DFT results

- PbSb2O6-type nickel antimonate, at p = 6 GPa: DFT-HSE06 net magnetization 0.2 μB per atom
- ordered Hf<sub>0.5</sub>Ti<sub>0.5</sub>SSe [P-3m1], +0.5% (0001) biaxial strain: rev-vdW-DF2 mean density of states in a window of roughly ±0.2 eV centred on E<sub>F</sub> 0.267 states/eV per atom, total energy per atom referenced to zero strain 0.329 meV per atom, ⟨σ<sub>∥</sub>⟩ (tension positive) 0.661 GPa
- ordered GeSe<sub>0.75</sub>Te<sub>0.25</sub> [Pm], ε = +1.6% along [010], all other strain components zero: r²SCAN+rVV10 (remark: doubtful) effective mass of electrons 0.28 mₑ
- FeAg<sub>3</sub> intermetallic [Pm-3m]: WC (remark: not the ground state) mean density of states in a window of roughly ±0.2 eV centred on E<sub>F</sub> 1.559 states/eV per atom, mean Fermi speed 2.114 10⁵ m/s, spin polarisation of the electronic states near the Fermi level -78.52 %, largest on-site spin moment 3.029 μB, G<sub>VRH</sub> 13.60 GPa, aggregate Young's modulus Y (VRH) 39.32 GPa
- Ni<sub>2</sub>AgSn<sub>6</sub> intermetallic [C2/m]: DFT-r2SCAN shortest Ni–neighbor distance in the first coordination shell 2.613 angstrom, maximum distance from Ni to its first-shell neighbors 2.833 angstrom
- Hf<sub>2</sub>N<sub>2</sub>Se [P6<sub>3</sub>/mmc], -0.8% (0001) biaxial strain: DFT-r2SCAN calculated energy gap 0.9 eV
- CsAuF<sub>6</sub> (cesium hexafluoroaurate) [R-3]: DFT-r2SCAN (remark: doubtful) effective mass of electrons 4.18 mₑ
- YbRh<sub>3</sub>B<sub>2</sub> (ytterbium rhodium boride) [P6/mmm]: MACE-MPA-0 (machine-learned potential) E<sub>form</sub> -0.7 eV/atom